PBE+D3(BJ) run on Sn3S5Se (#156), at 0.5 GPa finished: volume strain ε_V = -1.679 %
PBE run on Ge3Si3N8 (#166) (remark: doubtful: it includes the strain energy of another functional's geometry) finished: formation energy from the elements = -0.43 eV per atom
PET-OMAD-S (machine-learned potential) run on Hf2Zr2WC5 (R-3m), -1% biaxial strain in the (0001) plane finished: cell volume per atom = 11.8 Å3/atom
r2SCAN run on PtSe2, two-dimensional crystal finished: calculated smallest direct gap = 1.827 eV
PET-OMat-S+D3(BJ) (machine-learned potential) run on SnS2 (Fd-3m) finished: cell volume per atom = 23.0 Å3/atom
LDA run on MoWO6 (#11), +1% biaxial strain in the (001) plane finished: E_strain = 2.412 meV/atom, mean in-plane stress σ_∥ (positive = tensile) = 2.854 GPa
PBEsol run on Mg10GaAs (Amm2) finished: formation energy from the elements = -0.06 eV per atom
PBEsol run on Ti6IrCu (Pm-3) finished: DOS near E_F (about ±0.2 eV) = 1.351 states/eV per atom